DFT results

Crystal  Case  Theory  Remark  Quadrupole coupling C_Q of ¹⁷O [MHz]
amorphous InGaZnO4 of low density (5.53 g/cm³)  O atom (bonded to 1 In, 1 Ga and 1 Zn; 3.29 Å from the defect) at an O vacancy holding two H (charge 0; as two H on metals; the missing O was bonded to 2 In and 1 Zn; nearest metals In at 2.0 Å, Zn at 2.1 Å, In at 2.1 Å, Zn at 3.6 Å and Zn at 3.6 Å)  LAK on r²SCAN geometries  such values missed their lab check; a learned potential made the glass  4.98